DFT results

[DFT-HSE06] SrAu2Si2 (space group I4/mmm): density of electronic states g(E) within roughly 0.2 eV on either side of the Fermi level = 0.259 states/eV per atom
[DFT-r2SCAN] trigonal TiCrSiC₃ (space group P3m1, trigonal), at the lattice parameters of WTiSiC₃: density of electronic states g(E) within roughly 0.2 eV on either side of the Fermi level = 0.163 states/eV per atom, spin polarization near the Fermi level = 99.67 %, maximum spin magnetic moment on a single atom = 1.971 μB